Within LC-ωPBE-D3(BJ)/SMD//B3LYP-D4, the aqueous cleavage of the Si-O bond of Si(OH)3-OAl(OH)3⁻ (a cluster model of a silicate of Al) by HF2⁻ (explicit solvation by 3 further H2O, 1 mol dm⁻³ etchant, by an associative mechanism) (remark: this method missed its lab check; continuum solvation is poor at so high a charge; includes the metal's uptake of water; the metal may hold too few waters; forms with a further bridge, which can be much lower, were left out) is found to have a Gibbs free energy change from the separated reactants to the product complex at 25 °C of 26.1 kJ mol⁻¹. Within LAK on r²SCAN geometries, an O atom (bonded to 1 In, 1 Ga and 1 Zn; 2.83 Å from the defect) at interstitial H (charge -1; as H on metal; nearest metals Ga at 1.6 Å, Ga at 2.1 Å, Zn at 3.3 Å, In at 3.3 Å and Ga at 3.3 Å) in amorphous InGaZnO4 (remark: such values missed their lab check; a learned potential made the glass; usually not the lowest form at this charge) is found to have a C_Q(¹⁷O) of 3.24 MHz. Within r²SCAN + Boltzmann transport with a constant mean free path, Td-NbIrTe4 (relaxed using the r2SCAN functional, a the shortest axis and c the longest) (remark: not checked against measurements; without dispersion, so weakly bound layers or chains may lie too far apart; its Fermi surface is small, so slight doping could change this greatly) is found to have a transverse ordinary magnetoresistance Δρ/ρ0 (three-axis mean, B × mean free path = 100 T·nm) of 4.4 %, a transverse ordinary magnetoresistance Δρ/ρ0 (three-axis mean, B × mean free path = 1000 T·nm) of 130 %, a longitudinal Lorentz-force magnetoresistance Δρ/ρ0 (three-axis mean, B × mean free path = 100 T nm) of 1.5 % and a longitudinal Lorentz-force magnetoresistance Δρ/ρ0 (three-axis mean, B × mean free path = 1000 T nm) of 11 %. Within TASK on r²SCAN geometries, SiGe (F-43m) with Bi on 3.7% of the Ge sites (8.7×10²⁰ cm⁻³) (ordered alloy, periodic array of neutral dopants, at the undoped r2SCAN lattice, no spin-orbit coupling) (remark: not checked against measurements) is found to have a conduction band energy at the L point with respect to the CBM in the pristine host of 0.541 eV and a doping shift ΔEL − ΔEc of the CB valley at L relative to the band edge of 0.034 eV. substitutional N at the O site in a-InGaZnO with In:Ga:Zn = 4:1:1 (O site coordinated by one Ga (1.98 Å), one Zn (2.05 Å) and two In (2.11, 2.21 Å) in the pristine host) was studied in HSE (remark: a learned potential made the glass; not checked against measurements, and a related check on crystals missed; a single hole may be bound too weakly; one site in one model; may include the glass's own relaxation; includes a lasting rearrangement of the glass), where its E_CBM - E(0/+1) equals 0.07 eV and its E(0/+1) - E_VBM equals 2.22 eV. One NH3 molecule in bridged organosilica glass (SiCOH) with 25% CH2 and 75% O bridges (simulated as Si32C16O48H32) (in the limiting constriction of one cell, whose centre lies 0.84 Å from the nearest atom of the undistorted network, shortest contact 1.97 Å for H···H) was studied in r²SCAN+rVV10 (remark: not checked against measurements; the glass is a bond-switching model; what the saddle joins is unconfirmed; a lower path may be missing; the top is approximate, as no saddle converged), where its energy barrier for permeation from the gas phase to the highest saddle point on the most favourable path through the glass equals 0.73 eV, its Ea for diffusion (highest transition state on the easiest route through the glass vs. the most stable site) equals 1.25 eV and its ZPE correction to the activation energy of permeation equals 0.09 eV. the metathesis reaction TiF4 + Zn(C2H5)2 → Ti(C2H5)F3 + Zn(C2H5)F in the gas phase was studied in ωB97X-D3(BJ), where its length of the new titanium–carbon bond in the first reaction product equals 2.03 angstrom, its Ti–C Mayer bond order in the first product (new bond) equals 1.10, its Hirshfeld stockholder charge on the first product's titanium atom equals 0.71 e, its d(Zn–F) of the new bond in the second product equals 1.76 angstrom, its Mayer bond order between the newly bonded Zn and F atoms in the second product equals 0.79 and its Hirshfeld charge of the zinc atom in the second product equals 0.56 e. An O atom (bonded to 4 In; 2.83 Å from the defect) at interstitial H (charge -1; as H on metal; nearest metals In at 1.8 Å, In at 2.0 Å, In at 2.8 Å, In at 3.0 Å and In at 3.4 Å) in amorphous In-Ga-Zn oxide (In:Ga:Zn = 3:1:2) was studied in r²SCAN (remark: such values missed their lab check; a learned potential made the glass; usually not the lowest form at this charge; includes a lasting rearrangement of the glass; the sign means little, as η is near 1), where its C_Q(¹⁷O) equals -2.50 MHz and its quadrupolar asymmetry parameter ηQ equals 0.99. Within scalar-relativistic ωB97M-V, an isolated Y⁰–Tl⁰ atom pair (lowest state identified, atoms colliding head-on, vs. initial relative kinetic energy) (remark: not checked against measurements) is found to have a minimum interatomic separation R_min in a collision at 300 eV of 0.983 angstrom, a minimum interatomic separation R_min in a collision at 1000 eV of 0.733 angstrom and a minimum interatomic separation R_min in a collision at 3000 eV of 0.532 angstrom. Within PBEsol on rescaled r²SCAN geometries, vacancy-trapped boron in Ru in P63/mmc (vacancies in thermal equilibrium, B2H6 and H2 partial pressures of 1 bar each, neglecting compound formation) (remark: not checked against measurements; beyond the dilute limit, so only a formal value) is found to have a log10 of the equilibrium concentration of dissolved B in atoms per host atom at 800 °C of -1.7. the gas-phase dissociation RuF(CO)3⁺ → RuF(CO)2 + CO⁺ was studied in ωB97M-V//ωB97X-D3(BJ) (remark: not checked against measurements), where its energy of dissociation at 0 K equals 7.19 eV. Within HSE06 ΔSCF on r²SCAN+rVV10 geometries, a C atom (in C4H8O; bonded to H, O and C, and to C of the surface) of reacted butanal (turned into C5H11O (with CH3 from the slab, on Si)) on low-cristobalite SiO2 (101) facet carrying trimethylsilyloxy groups at 2.4/nm² and OH at 2.4/nm² (adsorbed at a surface density of 0.61 × 10¹⁴ per cm²) (remark: not checked against measurements; one of several forms of this termination; other products may be lower) is found to have a core-level C 1s binding-energy shift (relative to C bonded to H, O and C in gaseous butanal) of -2.65 eV. Within ωB97M-V//ωB97X-D3(BJ), gaseous In(MeCp) (name: (methylcyclopentadienyl)indium) (remark: not checked against measurements; a structure keeps a stray imaginary mode) is found to have an adiabatic ionization energy (AIE) of 7.49 eV. Mo on the Ti site in tetragonal PbTiO3 (using elemental reference phases for the atomic chemical potentials) was studied in r²SCAN with HSE06 band edges (remark: not checked against measurements), where its formation energy ΔEf with the Fermi level at the center of the bandgap equals 3.65 eV and its equilibrium charge state for a mid-gap Fermi level equals 2 e. RuCp2 adsorbed on 4H-SiC(0001), with one OH on each top Si atom (coverage 1.02 per nm², intact) was studied in ωB97M-V//r²SCAN+rVV10 (remark: not checked against measurements; an idealized termination), where its adsorption energy, negative when adsorption is favourable equals -0.61 eV. the gas-phase reaction BiEt3 + NH3 → BiEt2(NH2) + C2H6 was studied in ωB97M(2)//PBE0-D3(BJ) (remark: not checked against measurements), where its molar enthalpy of reaction, Δ_rH_m, at 298 K equals -9.2 kJ mol⁻¹.